Calculated properties

formula	system	method	H-Ge bond length of the newly formed bond in the product [Å]
otherwise clean Ge(001)-2×1	reaction SbH* → Sb* + H* (decomposition of an adsorbed fragment; the group's H moves to a surface Ge atom that is two bonds from its site) bridging the two atoms of one dimer (Ge and Ge), 2.56 nm² cell	r2SCAN+rVV10	1.54